Calculated properties

rev-vdW-DF2//r²SCAN+rVV10 gives the etch step (*CH2)SiF2(CH3) + HF(g) + NH3(g) → *CH3 + NH3(g) + SiF3(CH3)(g) (HF breaking the last Si-C back bond, with NH3 as the proton's relay) on SiO$_2$(101) surface in the α-cristobalite phase with a silanol number of 4.9 OH/nm² (single silanols) (1.63 nm² surface cell) (remark: r2SCAN+rVV10 missed its lab check on barriers; a higher saddle may lie on the way; a proton is already shared or passed in the adsorbed state; the saddle covers only a later part of the step) an intrinsic activation barrier (referenced to the adsorbed reactants) of 1.71 eV.

HSE06-D3(BJ)//r²SCAN+rVV10 predicts that the etch step (*N)2(*NH)SiF + HF(g) + MeOH(g) → (*N)2SiF2···*NH2 + CH3OH(g) (HF adding across the Si-N back bond (to *NH), with MeOH as the proton's relay) on β-Si$_3$N$_4$(0001) slab capped with 6.0 NH$_2$/nm² and 6.0 NH/nm² (1.50 nm² surface cell) (remark: r2SCAN+rVV10 missed its lab check on barriers; a higher saddle may lie on the way) has an intrinsic activation barrier (referenced to the adsorbed reactants) of 1.41 eV, an energy of the transition state with respect to the infinitely separated reactants of 0.00 eV, an energy barrier for the back reaction from the adsorbed product complex of 0.38 eV and an overall reaction barrier, taken as the greatest climb from any state to a later one on the energy profile including desorption of 1.65 eV.